Calculated properties

formula & symmetry & system & theory & remark & result \\
\hline
Sr4In2Au6SnGe7 & I-42m & - & PET-OMAD-S (machine-learned potential) & - & ΔE_f -0.51 eV atom⁻¹ \\
Pt3NiAl4 & P4/mmm & Cu substituting for Pt (14-fold site), 1 in 12 & DFT-PBEsol & - & substitution energy E_sub 1.01 eV \\
PtPd2Ni5Ge8 & Pm & Li substituting for Pd (next to 6 Ge, 2 Ni and 2 Pt), 1 in 4 & DFT-r2SCAN & - & substitution energy E_sub 0.51 eV \\
tetragonal ordered In0.2Ga0.8Sb & I-4, #82 & Pb incorporated on the Ga sublattice (Pb_Ga), site fraction 1/12 & DFT-r2SCAN & - & substitution energy E_sub 1.26 eV \\
tetragonal PtAgCu2 & P4/mmm, #123 & Li incorporated on the Ag sublattice (Li_Ag), site fraction 1/8 & DFT-HSE06 & - & substitution energy E_sub -0.45 eV \\
tetragonal TiAuAl & I4mm, #107 & - & EAM (force field) & doubtful: it relaxed to a cell whose proportions differ from the given one's by over 8% & isotropic shear modulus μ (Hill approximation) 18.99 GPa; Young's modulus (Voigt–Reuss–Hill average) 53.10 GPa; C11 133.2 GPa; C12 60.14 GPa; C13 76.98 GPa; C33 94.50 GPa \\
tetragonal MgFeIr2 & P4/mmm, #123 & neutral Fe-on-Ir antisite defect (Fe_Ir), supercell size: 32 atoms & DFT-PBEsol & - & density of states within about 0.4 eV of the Fermi energy 0.883 states/eV per atom; spin polarization P close to the Fermi level -1.25 %; total magnetic moment per cell 1.961 μ_B; maximum local spin moment 2.266 μ_B \\
tetragonal CsBr2(110) & I4/mmm, #139 & film thickness 3.4 Å & DFT-PBEsol & - & surface energy σ 0.09 J/m^2 \\
tetragonal MgLu2Ge2 & P4/mbm, #127 & - & DFT-r2SCAN & - & lattice parameter a 7.108 angstrom; c 4.131 angstrom; ρ_calc 8.268 g cm⁻³; ⟨d_NN⟩ 2.711 angstrom; minimum interatomic distance 2.502 angstrom \\
AcLaS4 & Cm & (010) surface, 10.3 Å film & SCAN & - & EA 2.67 eV \\
tetragonal SrLa4Ag5(110) & P4/mmm, #123 & film thickness 10.7 Å & DFT-PBEsol & doubtful: the cells may differ in a second way, such as a distortion that only some of them made, so their differences needn't come from the stated change & E_vac − E_F 2.81 eV \\
Hf5ZrC3N3 & Amm2 & neutral C-on-N antisite (next to 5 Hf and 1 Zr), 24-atom cell & optB88-vdW & - & density of states within about 0.4 eV of the Fermi energy 0.203 states/eV per atom \\